First-principles data

HSEsol predicts that honeycomb sodium iridate has a largest spin moment on one atom of 0.598 μB. In the lab, it shows an ordered moment of 0.22 μB (for Ir, zigzag order, neutron diffraction).